DFT results

crystal & space group & functional & formation energy [eV/atom] & measured \\
\hline
Sn2Ir3CoCaSb10 & P1 & r²SCAN & -0.40 & - \\
Ta2AcO6 & P4/mmm & optB88-vdW & -3.30 & - \\
Au5W2Ta3Mg4 & P4/mmm & r²SCAN & -0.37 & - \\
NbVO3F & Cc & r²SCAN+U & -2.90 & - \\
Nb4Ti2Hf & R-3m & r²SCAN & 0.05 & - \\
GaHg2CuTe4 & I-4 & r²SCAN+rVV10 & -0.24 & - \\
spinel Rh2MgO4 & Fd-3m & r²SCAN+U & -1.58 & - \\
Cd4KP3 & R-3m & r²SCAN+rVV10 & -0.29 & - \\
dysprosium cobaltite & R-3c & r²SCAN & -2.60 & - \\
InNb5TaSb & P4mm & r²SCAN & -0.11 & - \\
ditellurium pentoxide & C2/c & r²SCAN+rVV10 & -1.01 & - \\
Ir2PtO6 & P4_2/mnm & PBEsol & -0.76 & - \\
CuRh3Y2 & R-3m & MS2 & -0.59 & - \\
Ti3HfN5 & C2/m & r²SCAN & -1.79 & - \\
Ti4Pd3CaO12 & Im-3 & r²SCAN & -2.47 & - \\
AlZnAg6Ru6Ge2Si2 & P4mm & PBEsol & -0.28 & - \\
SnSrTeO6 & P312 & HSE06 & -1.81 & - \\
KBa3Hf2Nb2O12 & P-4m2 & r²SCAN & -3.30 & - \\
ZrThPb2O6 & Pmma & HSE06 & -2.61 & - \\
Ga2SbAs & I-42d & r²SCAN+rVV10 & -0.31 & - \\
WO2 & P21/m & r²SCAN & -1.86 & WO2 (P21/c): formation enthalpy -570 kJ/mol (298 K) \\
Sc5Pt2Au3Sn3Sb2 & Imm2 & HSE06 & -1.04 & - \\
Mo4C15O4N3Cl8 & Amm2 & r²SCAN+rVV10 & -0.64 & - \\
Na2KPO4 & Pna2_1 & r²SCAN & -2.38 & - \\
Sn2Na2S3 & I2_13 & r²SCAN+rVV10 & -0.85 & - \\
NiAs-type vanadium monotelluride & P6_3/mmc & r²SCAN & -0.64 & - \\
Sc2LaBaTlSe2S4 & Cc & r²SCAN & -2.03 & - \\
OsReBaB2 & I-4m2 & r²SCAN & -0.19 & - \\
VMg4O5 & P-3m1 & r²SCAN+U & -2.86 & - \\
Ag2SrSiTe4 & I-42m & r²SCAN+rVV10 & -0.55 & - \\
SnMgLi & F-43m & r²SCAN+rVV10 & -0.08 & - \\
BiLa2NaSeS & P3m1 & rev-vdW-DF2 & -1.56 & - \\